Calculations on PtSn4-type IrSn₄ with LDA (remark: doubtful: it includes the strain energy of another functional's geometry) yield a formation energy of -0.25 eV/atom.

Calculations on hexagonal HfZrB₄ (P6/mmm, hexagonal) (2 + 2 superlattice) with MS2 (remark: doubtful: it includes the strain energy of another functional's geometry) yield a formation energy of -1.03 eV/atom.

With LDA, we obtain for monoclinic In₂GaAlSb₂As₂ (Cm, monoclinic) (4 + 4 superlattice) a formation energy of -0.18 eV/atom.

With GGA-PBEsol, we obtain for Pb4Cd2Se3S3 (Pmmn) (2 + 2 superlattice) a formation energy of -0.51 eV/atom.

With HSE, we obtain for tetragonal Rb₂SrCaAs₂ (P-4m2, tetragonal) a formation energy of -0.90 eV/atom.

With MACE-MPA-0 (machine-learned potential), we obtain for monoclinic LaBr₂I (P2₁/m, monoclinic) a formation energy of -2.05 eV/atom.

With LAK, we obtain for hexagonal ZrAuGa (P6₃/mmc, hexagonal) a formation energy of -0.55 eV/atom.

With r²SCAN, we obtain for tetragonal MgNbFeCo (P4/nmm, tetragonal) (1 + 1 superlattice) a formation energy of 0.13 eV/atom.

With OFR2, we obtain for tetragonal Ca₂LiCdGa₆ (P-4m2, tetragonal) (1 + 1 superlattice) (remark: doubtful: it includes the strain energy of another functional's geometry) a formation energy of -0.40 eV/atom.

With GGA-PBEsol, we obtain for tetragonal RhAuCd₂In₂ (P4/mmm, tetragonal) (2 + 2 superlattice) a formation energy of -0.16 eV/atom.

Calculations on monoclinic SrNiPtGe (P2/m, monoclinic) (1 + 1 superlattice) with TPSS (remark: doubtful: it includes the strain energy of another functional's geometry) yield a formation energy of -0.52 eV/atom.

With GGA-PBEsol, we obtain for monoclinic Ti₂TaNbBi₂ (P2₁/m, monoclinic) (2 + 2 superlattice) a formation energy of -0.01 eV/atom.

Calculations on NiAs-type IrSn with GGA-PBEsol yield a formation energy of -0.23 eV/atom.

With r²SCAN, we obtain for cubic Hf₄C (Pm-3m, cubic) a formation energy of -0.32 eV/atom.

With r²SCAN, we obtain for tetragonal Zr₂Nb₂AlGa (P4/nmm, tetragonal) (2 + 2 superlattice) a formation energy of -0.42 eV/atom.

With PET-MAD-S 1.6 (machine-learned potential), we obtain for orthorhombic InGaBiAs (Pmm2, orthorhombic) (3 + 3 superlattice) a formation energy of -0.17 eV/atom.